DFT results

According to HSE06 hybrid DFT, Ag2AsCs4P (space group P-6m2) (constrained to the Cs4Na2PAs lattice) has a theoretical lowest direct bandgap of 0.176 eV. According to HSE06 hybrid DFT, AgAl3CuLa (space group P-6m2) (constrained to the LaAgCuZn3 lattice) has a theoretical band gap of 0.0 eV. According to evGW0@r2SCAN, GeO6SiSn (space group P312) has a theoretical lowest direct bandgap of 5.156 eV. According to HSE06 hybrid DFT, AgAlF6Na (space group C2) has a Debye characteristic temperature from elastic data of 276.6 K. At the HSE06 hybrid DFT level, HMo2 (space group I41/amd) shows a near-Fermi-level density of states (DOS, window half-width ≈ 0.4 eV) of 0.529 states/eV per atom, a Hill shear modulus of 89.33 GPa, a Hill-averaged Young's modulus of 240.1 GPa, an elastic stiffness c11 of 421.7 GPa, an elastic stiffness c12 of 179.0 GPa and an elastic stiffness c13 of 171.6 GPa. At the DFT (PBEsol) level, O6P2Pd (space group Pmna) shows an orientationally averaged electronic relative permittivity ε_r,∞ of 3.219 and a zero-frequency electronic refractive index (directional average) of 1.794. According to PBEsol+U, KLuTe2 (space group R-3m) has a theoretical lowest direct bandgap of 2.143 eV. According to TPSSh, LiIrSe2 (space group P-3m1) (on the lattice of LiIrS2) has a theoretical lowest direct bandgap of 1.599 eV. According to PET-OMAD-S (machine-learned potential), BaSrPBr (space group R3m) has a Hill shear modulus of 13.69 GPa, a Hill-averaged Young's modulus of 35.43 GPa, an elastic stiffness c11 of 51.78 GPa, an elastic stiffness c12 of 21.41 GPa, an elastic stiffness c13 of 14.91 GPa and an elastic stiffness c33 of 52.18 GPa. According to rVV10, MoPtS2Te2 (space group P3m1) has a frequency of the lowest Γ-point optical mode (negative values denote imaginary frequencies) of 24.87 cm-1. According to DFT (PBEsol), MgO3V (space group Cmcm) (uniaxial strain ε = -3% along [001]) (remark: without LO-TO splitting) has a highest-frequency Γ mode without LO–TO splitting of 979 cm-1. According to DD-r2SCANH, CaNO2Ta (space group P4mm) has a theoretical lowest direct bandgap of 4.179 eV. Experimentally, CaNO2Ta (perovskite, Pnma) has a band gap of 2.4 eV.